First-principles data

* an O vacancy with added 2 H near the interface of amorphous Al2O3 on amorphous InGaZn4O7, 6.4 Å into the amorphous InGaZn4O7 from interface 1: HISS (remark: one site in one model; shallow levels aren't counted; the passivant doesn't stay bonded at the defect; a nearby site is lower; a lower state of another sort isn't counted; includes a wider rearrangement of the stack) lowest-formation-energy charge state with the Fermi level at the valence band edge of amorphous InGaZn<sub>4</sub>O<sub>7</sub> 4 e, stable charge q with the Fermi energy at the amorphous InGaZn<sub>4</sub>O<sub>7</sub> conduction-band edge 0.00 e
* V_Zn decorated with H near the a-HfO<sub>2</sub>/a-InGaZn<sub>4</sub>O<sub>7</sub> interface, in the amorphous InGaZn<sub>4</sub>O<sub>7</sub>, 2.2 Å away from interface 1: HISS (remark: one site in one model; shallow levels aren't counted; the passivant doesn't stay bonded at the defect; the defect moves or rebonds away from this site; includes a wider rearrangement of the stack; its depth differs with its charge) lowest-formation-energy charge state with the Fermi level at the valence band edge of amorphous InGaZn<sub>4</sub>O<sub>7</sub> 3 e, stable charge q with the Fermi energy at the amorphous InGaZn<sub>4</sub>O<sub>7</sub> conduction-band edge -1 e